First-principles data

According to r²SCAN, a (131) slab of FeCoB (space group Fmmm, No. 69) has a surface formation energy of 2.56 J m⁻².